DFT results

BEEF-vdW predicts that ScPdB (Pmmm, orthorhombic) (compare: mixture) has an energy of formation ΔEf at the BEEF-vdW level of -0.777 eV/atom, a BEEF-vdW ensemble spread in E_form of 0.063 eV/atom, a spread of ΔE = E − E(competing-phase mixture) of 10 meV/atom and an ensemble probability of stability against decomposition into its competing phases of 0.00 %.
BEEF-vdW gives HfMn2C2 (P-3m1, trigonal) (compare: mixture) an energy of formation ΔEf at the BEEF-vdW level of -0.350 eV/atom, a BEEF-vdW ensemble spread in E_form of 0.134 eV/atom, a spread of ΔE = E − E(competing-phase mixture) of 39 meV/atom and an ensemble probability of stability against decomposition into its competing phases of 13 %.
BEEF-vdW gives Sr7Sc6ZrO18 (R-3, rhombohedral) (compare: mixture) an energy of formation ΔEf at the BEEF-vdW level of -3.242 eV/atom, a BEEF-vdW ensemble spread in E_form of 0.328 eV/atom, a spread of ΔE = E − E(competing-phase mixture) of 19 meV/atom and an ensemble probability of stability against decomposition into its competing phases of 1 %.
BEEF-vdW predicts that Ir3Pt2P2 (Cmcm, orthorhombic) (compare: mixture) has an energy of formation ΔEf at the BEEF-vdW level of -0.335 eV/atom, a BEEF-vdW ensemble spread in E_form of 0.087 eV/atom, a spread of ΔE = E − E(competing-phase mixture) of 24 meV/atom and an ensemble probability of stability against decomposition into its competing phases of 50 %.
BEEF-vdW predicts that MgB2O4 (C2/c, monoclinic) (compare: mixture) has an energy of formation ΔEf at the BEEF-vdW level of -2.501 eV/atom, a BEEF-vdW ensemble spread in E_form of 0.247 eV/atom, a spread of ΔE = E − E(competing-phase mixture) of 29 meV/atom and an ensemble probability of stability against decomposition into its competing phases of 1 %.